DFT results

The (11-20) surface of CaAuP in P63/mmc (6.3 Å film) was studied in r²SCAN, where its E_surf equals 0.98 J m⁻². Within PET-OMAD-S (machine-learned potential), tetragonal Zr5TiZn4 in P4/mmm (remark: doubtful: it relaxed to a cell whose proportions differ from the given one's by over 8%) is found to have a c44 of 66.97 GPa, a Poisson's ratio (Voigt–Reuss–Hill average) of 0.385, an isotropic aggregate VP of 4.417 km s⁻¹, a transverse wave speed cT in a polycrystalline solid of 1.909 km s⁻¹ and an elastic Debye temperature θD of 243.9 K. Within GGA-PBEsol, the (10-10) face of hexagonal Ti2FeAl3 in P6_3/mmc (8.7 Å film) is found to have a mean NN distance of 2.570 Å, a film thickness measured between the outermost atomic centers of 7.537 Å and a minimum distance between any two atoms of 2.437 Å. trigonal Y2Zn6Ge3 in P31m was studied in r²SCAN+SOC, where its DOS within ~0.4 eV of EF equals 0.159 states/eV per atom.